At the transition-state theory on HSE06-D3(BJ) on r2SCAN+rVV10 geometries level, a pristine freestanding hexagonal SiO2 bilayer with one H2 molecule on it (remark: not checked against measurements; rough, by a factor of ten or more; no tunnelling) shows a log10 of the number of permeation-barrier crossings per pore per second from feed gas at 1 bar and 25 °C of 4.1 and a log10 of the number of permeation-barrier crossings per pore per second from feed gas at 1 bar and 400 °C of 6.6.